crystal & space group & case & method & remark & result \\
\hline
GaZn$_{2}$LiO$_{4}$ & I$\bar{4}$2m & - & GGA-PBEsol & - & hole conductivity effective mass (directional harmonic mean) 0.770 m_e; polycrystalline shear modulus in the Voigt-Reuss-Hill approximation 42.52 GPa; modulus of elasticity (Hill average) 113.8 GPa; elastic constant C$_{11}$ 141.5 GPa; elastic constant C$_{12}$ 97.35 GPa \\
ScLuO$_{3}$ & R3c & - & GGA-PBEsol & doubtful & hole conductivity effective mass (directional harmonic mean) 1.478 m_e \\
Rh$_{2}$FeGe & I4/mmm & spins parallel & GGA-PBEsol & - & a 3.953 Å; lattice parameter c 6.745 Å; D$_{calc}$ 10.53 g/cc; average nearest-neighbor distance 2.598 Å \\
ordered In$_{0.75}$Ga$_{0.25}$P$_{0.25}$As$_{0.75}$ & P3m1 & +0.75% biaxial strain in the (0001) plane & PBE0 & - & calculated energy gap 1.1 eV \\
SnMgF$_{6}$ & P$\bar{3}$1c & - & GGA-PBEsol & - & median of the energy distribution of optical transitions 13.09 eV \\
In$_{4}$Au$_{3}$CuLa$_{2}$ & P$\bar{4}$m2 & - & r²SCAN & doubtful & mean density of states in a window of roughly ±0.2 eV centred on E$_{F}$ 0.521 states/eV per atom \\
MnS$_{2}$ & P$\bar{3}$m1 & - & r2SCAN-L & - & magnetization M 1.0 μB/atom \\
Pd6Pt & C2/m & - & MACE-MPA-0 (machine-learned potential) & - & volume per atom 15 A^3/atom \\
WSiO$_{4}$ & Pmmm & Pmm2 order with 50% unlike pairs & LAK & - & mean density of states in a window of roughly ±0.4 eV centred on E$_{F}$ 0.287 states/eV per atom \\
ordered SrCuCrTe$_{0.5}$S$_{2.5}$ & Pm & - & mBJ & - & magnetization M 0.5 μB/atom \\
In$_{2}$Rh & Fm$\bar{3}$m & - & HSE & - & min. optical phonon freq. at Γ (imag. as negative) 143.3 1/cm \\
Nb$_{4}$BaO$_{6}$ & P4/mmm & - & HSE & - & calculated energy gap 0.0 eV \\